Calculated properties

In2O3 (Ia-3) with Mn on 3.12% of the In sites (9.5×10²⁰ cm⁻³), periodic array of neutral dopants, site beside 6 O, at the undoped r2SCAN lattice, site symmetry 2, no spin-orbit coupling
functional: TASK on r²SCAN geometries
remark: not checked against measurements; another form is close in energy, and other methods may prefer it
second-lowest minority-spin Mn d conduction-band level, mean energy above the VBM: 5.89 eV
lower edge of the second-lowest minority-spin Mn d band in the conduction band relative to the VBM: 5.64 eV
top of the second-lowest minority-spin Mn d level in the conduction band above the valence band edge: 6.09 eV
filling fraction of the second-lowest Mn d level in the conduction band for the minority spin: 0.0 %
Mn-projected weight of the second-lowest minority-spin Mn d level in the conduction band: 54 %